DFT results

When the reaction Ta(HI)N* → TaN* + HI* on N-terminated ε-TaN(10-11) is calculated with optB88-vdW//rev-vdW-DF2 (remark: the same calculation in rev-vdW-DF2 missed its lab check; the saddle is mainly another motion than the bond's breaking; further bonds break past the saddle), the transition-state energy relative to the adsorbed reactant is 0.51 eV.

We ran r2SCAN+rVV10//rev-vdW-DF2 on the reaction SiBrI2* → SiI2* + Br* on Si-terminated hexagonal MoSi2(10-11) (remark: the same calculation in rev-vdW-DF2 missed its lab check; the surface itself rearranges) and found that its transition-state energy relative to the adsorbed reactant is 0.38 eV.

We ran rev-vdW-DF2 on the reaction N2* → 2 N* on Rh(111) precovered with 7.9 NH per nm² (1.01 nm² cell) (remark: this method missed its lab check on clean surfaces' barriers; the layer rearranges into a higher form than its reference, and a lower one may exist) and found that its transition-state energy relative to the adsorbed reactant is 3.43 eV, its Ea,rev (from separately adsorbed products) is 1.76 eV, its transition-state level on the energy profile, with the gas-phase reactant as zero is 3.17 eV and its change in apparent activation energy relative to the clean surface, both measured from the gas phase is 1.61 eV.

When AlH2(CH3)* → AlH(CH3)* + H* on Al/Co-terminated CoAl(110) is calculated with optB88-vdW//rev-vdW-DF2 (remark: the same calculation in rev-vdW-DF2 missed its lab check), the transition-state energy relative to the adsorbed reactant is 0.01 eV and the transition-state level on the energy profile, with the gas-phase reactant as zero is -3.49 eV.

We ran rev-vdW-DF2 on Ti(CH3)(NH3)Cl3* dissociation into Ti(NH3)Cl3* and CH3* on the N/Ti-terminated TiN(100) surface (remark: this method missed its lab check) and found that its transition-state energy relative to the adsorbed reactant is 1.31 eV.

When CH3NCO(ads) → CH3N(ads) + CO(ads) on Ru(10-11) is calculated with rev-vdW-DF2 (remark: this method missed its lab check), the transition-state energy relative to the adsorbed reactant is 0.43 eV and the transition-state level on the energy profile, with the gas-phase reactant as zero is -1.76 eV.

When Mo(CH2CHCHCH2)(CH2CHCCH2)(ads) → Mo(CH2CHCHCH2)(ads) + CH2CHCCH2(ads) on Mo(110) is calculated with r2SCAN+rVV10//rev-vdW-DF2 (remark: the same calculation in rev-vdW-DF2 missed its lab check; the barrier may be far too high, as the path may not begin at the reactant's lowest pose), the transition-state energy relative to the adsorbed reactant is 1.32 eV.

When CH2N* → HCN* + H* on Cu(111) is calculated with r2SCAN+rVV10//rev-vdW-DF2 (remark: the same calculation in rev-vdW-DF2 missed its lab check), the transition-state energy relative to the adsorbed reactant is 1.21 eV.